Simulation summary

F on O's site in amorphous InGaZnO4, at an O site originally bonded to In at 2.06 Å, Zn at 2.16 Å, In at 2.21 Å, In at 2.24 Å by HSE06 (relaxed in HSE06) (remark: a learned potential made the glass; not checked against measurements; one site in one model) -> Fermi level, counted upwards from the conduction band minimum, at which the ion takes two electrons and parts into a neutral O vacancy and a distant ion (charge +1) 0.23 eV